- Mg2ZnTe3 (Cc): TPSS calculated band gap 2.21 eV
- (100)-oriented tetragonal Mg5Zn4 surface (I4/mmm), slab thickness = 13.1 Å: r2SCAN+D3(BJ)-ATM density of states within about 0.2 eV of the Fermi level 0.381 states/eV per atom
- monoclinic Si15Cl (Cm), dopants on mutually distant sites: LDA (remark: doubtful: it includes the strain energy of another functional's geometry) interaction energy of the pair (negative for attraction) -1.758 eV
- orthorhombic MgVO3 (Cmcm), substitutional Mo impurity at the vanadium site, 1 of 6 replaced: r2SCAN+rVV10 substitution energy 3.10 eV
- Cd4AsSe2I (I-42m), neutral Cd vacancy, 32-atom cell, from the pure elements: HSE06 (remark: doubtful: it includes the strain energy of another functional's geometry) formation energy 3.32 eV
- monoclinic NaSbSe2 (C2/m): LAK (remark: doubtful) hole mass (harmonic mean over directions) 0.690 m_e
- CaZnGe (P63/mmc), (11-20) surface, 8.5 Å film: r2SCAN+rVV10 surface energy 1.28 J/m2
- (110)-oriented tetragonal Sc5CoAg4 surface (P4/mmm), slab thickness = 6.9 Å: BEEF-vdW density of states within about 0.2 eV of the Fermi level 1.078 states/eV per atom, largest spin moment on one atom 0.544 μB
- Y2Zn2Al, (100) film, about 10 Å thick (on the ordered crystal's own axes), with La for the outermost Y: HSE06 calculated band gap 0.00 eV
- ilmenite-type magnesium metagermanate (R-3), substitutional W impurity at the Ge site, 1 of 8 replaced: LDA net spin moment of the cell 1.999 μB, largest spin moment on one atom 1.352 μB
- Rh4Sn3As (Pm), Pd substituting for Rh (next to 1 As, 2 Rh and 5 Sn), 1 in 16: HSE06 substitution energy -0.17 eV
- delta-AuSn, substitutional Cr impurity at the Au site, 1 of 16 replaced: r2SCAN+rVV10 spin polarisation near the Fermi level -4.40 %, largest spin moment on one atom 3.772 μB
- (110)-oriented orthorhombic In2NAs surface (Pmc2_1), slab thickness = 6.7 Å: r²SCAN mean distance to the nearest neighbour 2.212 Å, distance between the film's outermost nuclei 5.738 Å, shortest distance between two atoms 2.049 Å
- hafnium molybdate (HfMo2O8), neutral Mo vacancy in a sheet, supercell of 33 atoms: HSE06 (remark: doubtful) electron affinity 6.83 eV
- trigonal K3Ta2PbO9 (P-3m1), neutral K vacancy (site 2 of 2), 30-atom host supercell, chemical potentials taken from the elemental phases: r2SCAN+rVV10 formation energy 5.53 eV
- (110)-oriented orthorhombic Fe5Pt4Ni surface (Pmmm), slab thickness = 6.5 Å: r²SCAN (remark: doubtful: it includes the strain energy of another functional's geometry) surface energy 1.92 J/m2
- (110)-oriented tetragonal MoRu2Al surface (P4/mmm), slab thickness = 4.2 Å: HSE06 density of states within about 0.2 eV of the Fermi level 0.580 states/eV per atom
- hexagonal CaHg2 (P6/mmm), neutral Hg-on-Ca antisite, 36-site supercell, μ_Hg at the Hg-rich limit: HSE06 (remark: doubtful: it includes the strain energy of another functional's geometry) formation energy 0.18 eV
- Ba2SiS4 (Ama2): HSE06 (remark: doubtful: it includes the strain energy of another functional's geometry) formation energy -1.74 eV/atom
- AgNiPtO4 (Imma): PBEsol+DMFT largest lasting moment of a d shell in the paramagnet 1.504 μB, largest instantaneous moment of a d shell 1.693 μB
- Na3As-type sodium phosphide, neutral Na vacancy (9-fold site), 24-site supercell, μ_P at the P-rich limit: PBEsol formation energy 0.97 eV
- triclinic mercury(II) tellurite (HgTeO3) (P-1), substitutional Cd impurity at the Hg site (5-fold site), 1 of 8 replaced: r2SCAN+D3(BJ) (remark: doubtful: it includes the strain energy of another functional's geometry) substitution energy -2.02 eV
- tetragonal LaCr2P2 (I4/mmm): r²SCAN density of states within about 0.4 eV of the Fermi level 0.818 states/eV per atom, spin polarisation near the Fermi level 16.87 %, largest spin moment on one atom 1.873 μB
- tetragonal TiNb (I4/mmm), neutral Nb-on-Ti antisite (next to 6 Nb and 8 Ti), supercell of 32 atoms: r²SCAN largest shift of a host atom 0.084 Å
- InSbS3Se (P1): HSE06 calculated band gap 2.78 eV
- tetragonal MgScNO (P4/mmm): SevenNet-l3i5 (machine-learned potential) elastic constant C44 116.2 GPa, Poisson's ratio (Hill average) 0.221, longitudinal speed of sound in a polycrystal 9.116 km/s, transverse speed of sound in a polycrystal 5.457 km/s, elastic Debye temperature 814.6 K
- trigonal NaLiBe2P2 (P-3m1): PBEsol elastic constant C13 15.43 GPa, elastic constant C33 53.16 GPa, elastic constant C44 24.65 GPa, Poisson's ratio (Hill average) 0.191, longitudinal speed of sound in a polycrystal 7.473 km/s, transverse speed of sound in a polycrystal 4.616 km/s
- monoclinic GaAl2N3 (Cc): PBEsol formation energy -1.16 eV/atom
- cubic Ca3GaO (Pm-3m), substitutional In impurity at the Ga site, 1 of 8 replaced: r²SCAN density of states within about 0.4 eV of the Fermi level 0.513 states/eV per atom
- (10-11)-oriented rhombohedral Nb6Cr7 surface (R-3m), slab thickness = 8.3 Å: HISS work function 3.85 eV
- alpha-cesium antimony chloride (P-3m1), substitutional Ge impurity at the Sb site, 1 of 4 replaced: r²SCAN (remark: doubtful: the moment doesn't fit the electron count, so bands are partly filled on this k-mesh) net spin moment of the cell 0.778 μB, largest spin moment on one atom 0.205 μB
- CaLa2Ir, (11-20) film, about 8 Å thick (on the ordered crystal's own axes), with Ba for the outermost Ca: HSE06 density of states within about 0.2 eV of the Fermi level 1.014 states/eV per atom